First-principles data

We ran PBEsol on orthorhombic ordered Na₀.₅Li₀.₅CuSe (space group Immm) (+1% biaxial strain in the (001) plane) and found that its computed band gap Eg is 0.82 eV.
We ran PBE on Pb5S4Se (space group C2/m) (+1.5% biaxial strain in the (001) plane) and found that its volume per atom is 28.1 A^3/atom.
We ran PBEsol on cubic ZnN₂O₆ (space group Pa3̄) and found that its volume per atom is 11.6 A^3/atom.
When hexagonal LiRuN (space group P6₃mc) (+2.4% biaxial strain in the (0001) plane, other dimensions held) is calculated with PBEsol (remark: without LO-TO splitting), the highest-frequency Γ mode without LO–TO splitting is 604 1/cm.
When tetragonal Li₂HCl (space group P4/mbm) is calculated with WC, the electron effective mass m* is 0.46 m0.
We ran PBEsol on Pt2AgCuAl12 (space group P3m1) (at 20 GPa) and found that its volume per atom is 14.1 A^3/atom.
We ran LDA on Ca2ZrPbO6 (space group P4/mmm) and found that its K0 is 161 GPa.
When orthorhombic molybdenum tetraboride (MoB₄) (space group Immm) (+2% biaxial strain in the (001) plane) is calculated with r²SCAN, the density of states N(E) averaged over approximately EF ± 0.2 eV is 0.088 states/eV per atom.
When tetragonal ZrSi₅N₈ (space group I4̄) (+1.5% biaxial strain in the (001) plane, other dimensions held) is calculated with optB86b-vdW, the computed Eg^dir is 3.394 eV.
We ran PET-OMat-S (machine-learned potential) on YSc4GaN6 (space group Cm) (+0.5% biaxial strain in the (100) plane) and found that its energy difference ΔE with respect to the unstrained lattice is 0.708 meV/atom and its mean biaxial stress (tension positive) is 1.928 GPa.
When tetragonal ordered In₀.₇₅Ga₀.₂₅Te (space group I422) is calculated with LDA, the volume per atom is 29.2 A^3/atom.
When hexagonal ordered Nb₀.₅Ta₀.₅N (space group P6̄m2) is calculated with MACE-MPA-0 (machine-learned potential), the volume per atom is 10.8 A^3/atom.